First-principles data

rVV10 gives Si10H16O5 (P1) (at 2 GPa) a theoretical band gap Eg of 2.96 eV.

MACE-MPA-0 (machine-learned potential) gives SnPb7Te8 (Fm-3m) a modulus of rigidity (Hill average) of 20.40 GPa, an E_Hill of 51.99 GPa, a single-crystal elastic constant C11 of 91.58 GPa, a single-crystal elastic constant C12 of 11.78 GPa, a single-crystal elastic constant C44 of 12.56 GPa and an isotropic Poisson ratio (VRH) of 0.274.

GGA-PBEsol predicts that CsBi2NbSe6 (C2/m) (remark: doubtful) has a reciprocal of the direction-averaged inverse hole effective mass of 0.545 mₑ.

r²SCAN gives As4SiS8 (F-43m) (at 4.5 GPa) a reciprocal of the direction-averaged inverse hole effective mass of 0.553 mₑ and a median energy of optical excitations of 3.988 eV.

GGA-PBEsol predicts that GaPt2Ca2 (Immm) has a bulk modulus B of 89 GPa.

r2SCAN+D3(BJ) gives Al4Se4BrClI2 (P1) (on the lattice of Al4Te4BrClI2) a theoretical band gap Eg of 2.23 eV.

Experimentally, unstrained Fe3Al (Fm-3m) has a band gap of 0 eV (metallic, no gap). WC predicts that D03-ordered triiron aluminide (-2% biaxial strain in the (111) plane) has a theoretical band gap Eg of 0.00 eV.

rev-vdW-DF2 gives Nb4SSe6Te (Cm) a formation energy of -0.85 eV atom⁻¹.